We ran PET-OMat-S (machine-learned potential) on Ti2Ge5C7 (R3m) (+2.4% equibiaxial strain in (0001)) and found that its mean atomic volume is 13.0 Å³/atom.
We ran optB86b-vdW on ordered RuGe0.25Si0.75 (R3) and found that its ΔHf is -0.49 eV atom⁻¹.
We ran PBEsol on Zr3CN2 (P-62m) and found that its compression modulus is 226 GPa.
We ran TASK on ScAu4Sn (P6/mmm) (on the lattice of YAu4Sn) and found that its D(E) averaged from about 0.2 eV below to about 0.2 eV above EF is 0.397 states/eV per atom.